A N atom occupying an O lattice site complexed with an Al atom occupying a Ga lattice site ($\mathrm{N_{O}}$–$\mathrm{Al_{Ga}}$) in InGaZnO$_{4}$ (space group P2/m, No. 10) (Ga and Zn ordered in rows, charge +2, spin 1/2, on the O site with 2 Ga and 2 Zn at a mean 1.99 Å, about Cs symmetry, nucleus: O with 1 N at 1.37 Å, 1 Al at 2.04 Å and 1 In at 2.23 Å, 1.37 Å from the atom with the most spin) was studied in HSE06, where its local p-channel spin population (PAW-sphere projection) equals 0.281 electrons. Within HSE06, a C atom occupying a Si lattice site complexed with a C atom occupying a Si lattice site ($\mathrm{C_{Si}}$–$\mathrm{C_{Si}}$) in low quartz (SiO$_{2}$) (charge +1, spin 1/2, about C1 symmetry, nucleus: O with 2 Si at 1.60 to 1.61 Å, 2.6 Å from the atom with the most spin) is found to have a local p-channel spin population (PAW-sphere projection) of 0.013 electrons. Within HSE06, the O vacancy ($\mathrm{V_{O}}$) in rutile (TiO$_{2}$) (charge 0, spin 1, about C1 symmetry, nucleus: O with 3 Ti at 1.75 to 2.03 Å, 5.78 Å from the atom with the most spin) is found to have a local p-channel spin population (PAW-sphere projection) of -0.009 electrons. The O vacancy ($\mathrm{V_{O}}$) in alpha-Al$_{2}$O$_{3}$ (charge -1, spin 1/2, about C1 symmetry, nucleus: O with 4 Al at 1.82 to 1.97 Å, 1.89 Å from the atom with the most spin) was studied in HSE06 (remark: this charge is never the stable one), where its local p-channel spin population (PAW-sphere projection) equals 0.022 electrons. Within HSE06, the O vacancy complexed with a C atom occupying an O lattice site ($\mathrm{V_{O}}$–$\mathrm{C_{O}}$) in ordered Hf$_{0.5}$Zr$_{0.5}$O$_{2}$ (space group Pc, No. 7) (polar orthorhombic phase, Hf and Zr in alternate (001) planes, charge +3, spin 1/2, on the O site with 1 Hf and 2 Zr at a mean 2.11 Å and the O site with 2 Hf and 1 Zr at a mean 2.11 Å, about C1 symmetry, nucleus: O with 2 Hf at 2.13 to 2.28 Å and 2 Zr at 2.16 to 2.22 Å, 2.69 Å from the atom with the most spin) is found to have a local p-channel spin population (PAW-sphere projection) of 0.025 electrons. Within HSE06, a vacancy of Al next to interstitial H in wurtzite AlN (space group P63mc) (charge -1, spin 1/2, about Cs symmetry, nucleus: N with 4 Al at 1.89 to 1.93 Å, 2.87 Å from the atom with the most spin, mean of 2 alike) is found to have a local p-channel spin population (PAW-sphere projection) of 0.027 electrons. The Zn vacancy complexed with a Mg atom occupying a Zn lattice site ($\mathrm{V_{Zn}}$–$\mathrm{Mg_{Zn}}$) in B4 ZnO (charge -1, spin 1/2, about Cs symmetry, nucleus: O with 4 Zn at 1.96 to 1.99 Å, 3.01 Å from the atom with the most spin, mean of 2 alike) was studied in HSE06, where its local p-channel spin population (PAW-sphere projection) equals 0.029 electrons. An As atom occupying an O lattice site ($\mathrm{As_{O}}$) in monoclinic HfO$_{2}$ (space group P2$_{1}$/c, No. 14) (charge +2, spin 1/2, on the O site with 3 Hf at a mean 2.08 Å, about C1 symmetry, nucleus: O with 4 Hf at 2.13 to 2.28 Å, 2.79 Å from the atom with the most spin) was studied in HSE06 (remark: this charge is never the stable one), where its local p-channel spin population (PAW-sphere projection) equals 0.029 electrons. Within HSE06, the N vacancy complexed with an Al atom occupying a Si lattice site ($\mathrm{V_{N}}$–$\mathrm{Al_{Si}}$) in Si$_{2}$N$_{2}$O (space group Cmc2$_{1}$, No. 36) (charge +1, spin 1/2, about C1 symmetry, nucleus: N with 3 Si at 1.69 to 1.74 Å, 1.69 Å from the atom with the most spin) (remark: this charge is never the stable one; not fully relaxed) is found to have a local p-channel spin population (PAW-sphere projection) of 0.034 electrons. An O atom occupying a N lattice site complexed with a C atom occupying a Si lattice site ($\mathrm{O_{N}}$–$\mathrm{C_{Si}}$) in β-Si$_{3}$N$_{4}$ (charge -2, spin 1/2, on the N site with 3 Si at a mean 1.74 Å, about C1 symmetry, nucleus: N with 1 C at 1.46 Å and 2 Si at 1.74 Å, 1.46 Å from the atom with the most spin) was studied in HSE06, where its local p-channel spin population (PAW-sphere projection) equals 0.030 electrons. Within HSE06, Fe on Zr's site in monoclinic ZrO2 (space group P21/c) (charge -1, spin 5/2, about C1 symmetry, nucleus: O with 2 Zr at 2.03 to 2.04 Å and 1 Fe at 2.05 Å, 2.05 Å from the atom with the most spin) is found to have a local p-channel spin population (PAW-sphere projection) of 0.100 electrons. Within HSE06, a F atom occupying an O lattice site ($\mathrm{F_{O}}$) in alpha-quartz GeO$_{2}$ (charge 0, spin 1/2, about C1 symmetry, nucleus: O with 2 Ge at 1.74 to 1.78 Å, 1.78 Å from the atom with the most spin) (remark: this charge is never the stable one) is found to have a local p-channel spin population (PAW-sphere projection) of 0.093 electrons. Within HSE06, the Si vacancy complexed with a N atom occupying a C lattice site ($\mathrm{V_{Si}}$–$\mathrm{N_{C}}$) in zinc-blende SiC (3C polytype, charge 0, spin 3/2, about C3v symmetry, nucleus: N with 3 Si at 1.78 Å, part of the defect, 3.45 Å from the atom with the most spin) (remark: a state with opposed spins is lower; not HSE06's ground state) is found to have a local p-channel spin population (PAW-sphere projection) of 0.038 electrons. H in an interstitial position complexed with the N vacancy ($\mathrm{H_{i}}$–$\mathrm{V_{N}}$) in hexagonal BN (at the measured lattice, charge -1, spin 1/2, about Cs symmetry, nucleus: N with 3 B at 1.44 to 1.45 Å, 3.28 Å from the atom with the most spin, mean of 2 alike) was studied in HSE06, where its local p-channel spin population (PAW-sphere projection) equals 0.004 electrons. Within HSE06, a C atom occupying an O lattice site complexed with a C atom occupying an O lattice site ($\mathrm{C_{O}}$–$\mathrm{C_{O}}$) in beta-Ga$_{2}$O$_{3}$ (charge -1, spin 1/2, on the O site with 3 Ga at a mean 1.87 Å and the O site with 3 Ga at a mean 1.87 Å, about C2h symmetry, nucleus: O with 3 Ga at 1.83 to 1.95 Å, 3.13 Å from the atom with the most spin, mean of 4 alike) is found to have a local p-channel spin population (PAW-sphere projection) of 0.015 electrons.